Simulation summary

Ag4 Ca1 Mg1 O4 in P-1, No. 2
functional: r2SCAN
theoretical density: 6.96 g cm⁻³
energy above the convex hull of competing phases: 114 meV atom⁻¹
E_coh: 3.89 eV atom⁻¹
N(EF): 0.12 per eV per atom

C1 Ti2 Zr1 in P-3m1, No. 164
functional: r2SCAN
theoretical density: 5.28 g cm⁻³
energy above the convex hull of competing phases: 32 meV atom⁻¹
E_coh: 6.20 eV atom⁻¹
N(EF): 0.70 per eV per atom

Al20 Fe10 Mo3 Si6 in I4/mmm, No. 139
functional: r2SCAN
theoretical density: 5.09 g cm⁻³
energy above the convex hull of competing phases: 23 meV atom⁻¹
E_coh: 4.47 eV atom⁻¹
N(EF): 0.07 per eV per atom

O5 V2 in Cmm2, No. 35, without spin polarization
functional: r2SCAN+rVV10
theoretical density: 3.55 g cm⁻³
E_coh: 5.90 eV atom⁻¹
expt.: O5 V2 (Pmmn): density = 3.357 g/cm³; O5 V2 (orthorhombic, Pmmn): cohesive energy = 3802 kJ/mol (atomization energy at 0 K)

Cu1 Fe1 O5 Sc2 in Pmn21, No. 31
functional: r2SCAN+U
theoretical density: 4.60 g cm⁻³

O5 Sr3 V1 in Pcca, No. 54
functional: r2SCAN+U
theoretical density: 5.13 g cm⁻³
energy above the convex hull of competing phases: 0 meV atom⁻¹

Cs2Hg3Sn2 in I213
functional: r2SCAN
theoretical density: 6.11 g cm⁻³
energy above the convex hull of competing phases: 55 meV atom⁻¹
E_coh: 1.56 eV atom⁻¹

ScMg2Si2 in Cmmm
functional: r2SCAN
theoretical density: 2.66 g cm⁻³
energy above the convex hull of competing phases: 93 meV atom⁻¹
E_coh: 3.73 eV atom⁻¹
N(EF): 0.40 per eV per atom